Calculated properties

Formula & Space group & System & Method & Lowest Γ-point phonon frequency excluding acoustic modes (imaginary reported as negative) [1/cm] \\
\hline
Ir4P4Te3S & R3, No. 146 & +3% biaxial (0001) strain at constant perpendicular cell length & DFT (r2SCAN) & 93.69 \\
open-framework Si (Si24) & - & shear strain of +3.38% between the [010] and [001] directions & GFN1-xTB (tight binding) & 46.75 \\
K2CaH3F & Immm, No. 71 & biaxially strained by -1% in the (001) plane & PBEsol+D4 & 68.17 \\
CaPtN & P42/mmc & +3% biaxial strain in the (110) plane & hybrid DFT (HSE06) & 52.32 \\